Simulation summary

Ta3SeI7 [P63mc], at 2 GPa; PBE+D3(BJ); relative change in volume ΔV/V0: -5.351 %
Li2TaPO6 [P4/m], at 2 GPa; DFT-PBE; relative change in volume ΔV/V0: -1.070 %